formula  case  theory  remark  result
gas-phase ion-pair formation e⁻ + InCl3(PMe3) → InCl2(PMe3)⁺ + Cl⁻ + e⁻  -  ωB97M-V//ωB97X-D3(BJ)  not checked against measurements  0 K thermochemical threshold energy 6.80 eV
dissociative electron attachment to gas-phase CCl3I yielding CCl2I⁻ + Cl  -  B2GP-PLYP-D3(BJ)//ωB97X-D3(BJ)  not checked against measurements  0 K thermochemical threshold energy 0.69 eV
amorphous SiO2 with 4.1 OH per nm²  reaction O-H* + MoCl5 → O-MoCl4* + HCl at a full inhibitor layer of trimethoxy(phenyl)silane (bound by SiPh(OMe)3 + H* → SiC8H11O2* + CH4O; 2.1 per nm²), less one molecule per cell,, 1.45 nm² cell, gas at 10 Pa  transition-state theory on HSE06-D3(BJ)//r²SCAN+rVV10  not checked against measurements; one patch of a glass that a learned potential made; the reference layer relaxed to a lower form; the slab has a lower form; with estimated vibrations  Arrhenius activation energy of the reaction from the adsorbed state at 400 °C 1.31 eV; log10(k/s⁻¹) from the adsorbed state at 400 °C 3.4; decadic logarithm of the reverse reaction rate constant, k in s⁻¹, at 400 °C 4.1; Arrhenius activation energy for desorption of the gaseous product at 400 °C 0.25 eV; log10(k_des/s⁻¹) of the gaseous product at 400 °C 12.4; log10 of the fraction of impinging molecules that react at 400 °C -4.3
antipolar orthorhombic (Pbca) ZrO2 co-doped with 3.12 cat.% In and 3.12 cat.% Ta  zero stress, one Zr30InTaO64 special quasirandom structure (SQS)  PBEsol  not checked against measurements  shortest pseudocubic lattice parameter 5.019 Å; median of the three pseudocubic lattice parameters 5.071 Å; largest pseudocubic lattice parameter 5.245 Å